Simulation summary

LDA on r²SCAN+rVV10 geometries predicts that an unsupported 6-cation-layer (010) slab cleaved from ferroelectric o-HfO2 (Pca21) (bulk P along [001], NH-substituted surfaces (1 O replaced per 26 Å² on each)) (remark: not checked against measurements; sensitive to the arrangement of H) has an abs(E_vac(top face) − E_vac(bottom face)) of 0.00 eV.
r²SCAN on r²SCAN+rVV10 geometries predicts that a free-standing (100) film of 2 cation layers cut from polar orthorhombic (Pca21) ZrO2 (polar axis c, with 2 H2O taken up on each face per 26 Å² cell) (remark: not checked against measurements; sensitive to the arrangement of H) has an abs(E_vac(top face) − E_vac(bottom face)) of 0.00 eV.
HSE06 on r²SCAN+rVV10 geometries predicts that an isolated slab with 6 metal-atom layers built from bulk P42/nmc Hf0.5Zr0.5O2 in the (001) orientation (indices based on a 3.6 × 3.6 × 5.2 Å unit cell, layered Hf/Zr ordering, 1 adsorbed NH3 per face, 26 Å² surface cell) (remark: not checked against measurements; the film left that phase as it relaxed, and what it became depends on the search; sensitive to the arrangement of H) has an abs(E_vac(top face) − E_vac(bottom face)) of 0.00 eV.